Simulation summary

Calculations on dissociative electron attachment to gas-phase SbClBr2 yielding Cl⁻ and SbBr2 with CCSD(T)//ωB97X-D3(BJ) (remark: not checked against measurements) yield a thermochemical threshold energy at 0 K of -0.25 eV.
Calculations on the gas-phase dissociative ionization e⁻ + SiCl(NCO) → SiCl⁺ + NCO + 2 e⁻ with PBE0-D3(BJ)//ωB97X-D3(BJ) (remark: not checked against measurements) yield a thermochemical threshold energy at 0 K of 12.11 eV.
Calculations on dissociative electron attachment to gas-phase CH2ClBr yielding Cl⁻ and CH2Br with B2GP-PLYP-D3(BJ)//ωB97X-D3(BJ) (remark: not checked against measurements) yield a thermochemical threshold energy at 0 K of -0.22 eV.
With r2SCAN-D4//ωB97X-D3(BJ), we obtain for the gas-phase dissociative electron attachment e⁻ + Mg(NH2)(NEt2) → Mg(NH2) + NEt2⁻ (remark: not checked against measurements) a thermochemical threshold energy at 0 K of 2.17 eV.